Computed values

Within r²SCAN+U, YCrSeO$_{6}$ (P$\bar{3}$1c, No. 163) is found to have a ΔE$_{f}$ of -2.17 eV per atom.

FeBrF3 (P21) was studied in r²SCAN+U+rVV10, where its calculated E$_{gap}$ equals 0.00 eV.

SnTeSe3 (P63mc) was studied in r²SCAN+rVV10, where its interband contribution to ε$_{2}$ at 3 eV equals 22 and its interband contribution to ε$_{2}$ at 5 eV equals 3.9.

Fr2Mg2Po3 (C2/m) was studied in HSE06, where its calculated E$_{g}$ (direct) equals 1.42 eV, its calculated band gap in the presence of spin-orbit coupling equals 0.91 eV and its calculated smallest same-k valence-to-conduction gap with SOC equals 0.92 eV.

Pd$_{3}$Cu$_{4}$Au (P4/mmm, No. 123) was studied in r2SCAN, where its interband contribution to ε$_{2}$ at 3 eV equals 9.5 and its interband contribution to ε$_{2}$ at 5 eV equals 5.2.

Within r²SCAN+rVV10 shifted to the HSE06 gap, RbK3Te2 (P-4m2) is found to have a long-wavelength refractive index of 1.87, an optical permittivity ε$_{opt}$ of 3.50, a real part of the complex refractive index at 589 nm of 1.99, an optical birefringence (λ → ∞) of 0.001, a birefringence at 589 nm of 0.001 and a V-number of 9.1.

Within r2SCAN, CePt$_{2}$GeSi (P4/nmm, No. 129) is found to have a volume of 18.4 Å³/atom.

KYb$_{2}$F$_{7}$ (Cmmm, No. 65) was studied in r2SCAN, where its Yb local moment equals 0.97 μ_B.